crystal & system & method & remark & result \\
\hline
Zn atom inserted into amorphous Al₂O₃ & charge +2, Fermi level at the gap centre, ⟨lowest-energy site⟩ averaged over the simulation cells & r2SCAN & not checked against measurements; a learned potential made the glass & formation energy with μ_Zn = E(bulk Zn) 0.68 eV; solution energy (atomic Zn reference) -0.79 eV \\
the reaction hfac* + NH3* → Hhfac* + NH2* on Rh(111) & Hhfac: hexafluoroacetylacetone (enol), hfac: hexafluoroacetylacetonate & harmonic transition-state theory on r²SCAN+rVV10//rev-vdW-DF2 & the same calculation in rev-vdW-DF2 missed its lab check on barriers; a lower minimum lies just before the saddle; the slab's lower magnetic state isn't used & log10 of the forward rate constant in site⁻¹ s⁻¹ at 200 °C and unit coverages 3.6; log10 of the forward rate constant in site⁻¹ s⁻¹ at 300 °C and unit coverages 5.1; log10 of the forward rate constant in site⁻¹ s⁻¹ at 400 °C and unit coverages 6.2 \\